Simulation summary

single Ru adatom on Ta(110) with Sn in a quarter of its top layer
functional: RPBE
remark: not checked against measurements; probably depends on the cell's size; the added element's arrangement is assumed
adatom migration barrier for hopping in the most favourable direction: 1.388 eV

single Cu atom adsorbed on a pseudomorphic Ru bilayer on Rh(111)
functional: RPBE
remark: not checked against measurements; the added element's arrangement is assumed
adatom migration barrier for hopping in the most favourable direction: 0.092 eV

one Ni adatom on pseudomorphic 2 ML Ni/Cu(111)
functional: RPBE
remark: not checked against measurements; the added element's arrangement is assumed
adatom migration barrier for hopping in the most favourable direction: 0.086 eV

single Cu adatom on Mo(110) with Zn in a quarter of its top layer
functional: r²SCAN+rVV10
remark: not checked against measurements; the added element's arrangement is assumed
adatom migration barrier for hopping in the most favourable direction: 0.400 eV
Ea (exchange mechanism, adatom with surface atom): 0.827 eV